an α-In₂Se₃ homobilayer in the AcBbA BcCaB configuration with both tetrahedrally coordinated sides at the interface (at +4% biaxial strain, sites lettered from the bottom, anions in capitals) was studied in rev-vdW-DF2 (remark: not checked against measurements; sensitive to the choice of valence shells), where its interlayer spacing between the facing atomic planes equals 2.941 Å.